{"compound": "Si0.5Ge0.5(100)-(2×1) with one H per dimer atom, at an adsorbed HCl amount of 3.3 nm⁻²", "system": "reaction HCl(g) → HCl(surface, split or whole), 1.23 nm² surface cell", "method": "r2SCAN+rVV10", "remark": "this method missed its lab check on metals; a rebuilt layer, which a real surface needn't reach; one random arrangement of the alloy", "mean reaction energy (from zero up to this coverage) [eV]": -0.92, "mean reaction energy (from 2.4 per nm² up to this coverage) [eV]": -0.73}
{"compound": "initially bare Au(111), after adsorbing 6.9 F per nm²", "system": "reaction HF(g) → F(surface) + 1/2 H2(g), 0.87 nm² cell", "method": "RPBE//r2SCAN+rVV10", "remark": "r2SCAN+rVV10 missed its lab check; a rebuilt layer, which a real surface needn't reach", "mean reaction energy (from zero up to this coverage) [eV]": 1.33}
{"compound": "initially bare ZrN(100), after adsorbing 2.4 H per nm²", "system": "reaction H(g) → H(surface), 0.84 nm² cell", "method": "RPBE//r2SCAN+rVV10", "remark": "not checked against measurements", "mean reaction energy (from zero up to this coverage) [eV]": -2.26}
{"compound": "initially bare GaAs(110), after adsorbing 26.6 O per nm²", "system": "reaction O(g) → O(surface), 1.35 nm² cell", "method": "HSE06//r2SCAN+rVV10", "remark": "r2SCAN+rVV10 missed its lab check on metals; a rebuilt layer, which a real surface needn't reach", "mean reaction energy (from zero up to this coverage) [eV]": -4.95}
{"compound": "Br-covered Mo(211) at a coverage of 1.0 Br atoms/nm², starting from the clean surface", "system": "reaction HBr(g) → Br(surface) + 1/2 H2(g), 0.97 nm² surface cell", "method": "RPBE//r2SCAN+rVV10", "remark": "r2SCAN+rVV10 missed its lab check; r2SCAN+rVV10's magnetism here may be an artefact", "mean reaction energy (from zero up to this coverage) [eV]": -2.18}
{"compound": "N-covered Al(100) at a coverage of 6.3 N atoms/nm², starting from the clean surface", "system": "reaction NH3(g) → N(surface) + 3/2 H2(g), 1.27 nm² surface cell", "method": "r2SCAN+rVV10", "remark": "this method missed its lab check; a rebuilt layer, which a real surface needn't reach", "mean reaction energy (from zero up to this coverage) [eV]": -0.97}
{"compound": "(000-1) face of 4H-SiC with one H on each top C atom, after adsorbing 2.0 H atoms per nm²", "system": "reaction H(g) → H(surface), 0.98 nm² surface cell", "method": "RPBE//r2SCAN+rVV10", "remark": "r2SCAN+rVV10 missed its lab check on metals; a rebuilt layer, which a real surface needn't reach; on the hexagonally stacked one of this polytype's two terraces", "mean reaction energy (from zero up to this coverage) [eV]": -1.89}
{"compound": "AlN(0001) with a 3:4 F:top-layer Al ratio, after substitution of 3.0 N nm⁻² by 3 F apiece", "system": "reaction N(surface) + 3 HF(g) → 3 F(surface) + NH3(g), 1.00 nm² surface cell", "method": "RPA@PBEsol//r2SCAN+rVV10", "remark": "not checked against measurements; a rebuilt layer, which a real surface needn't reach; the polar slab has an unscreened field", "mean reaction energy (from zero up to this coverage) [eV]": -4.36}